Formula & Symmetry & Functional & a-axis lattice constant [Å] & c-axis length [Å] & ρ [g/cc] & Average distance from each atom to its closest neighbor [Å] \\
\hline
In2GaAl2N5 & R3m, No. 160 & r2SCAN & 3.275 & 40.69 & 5.578 & 1.948 \\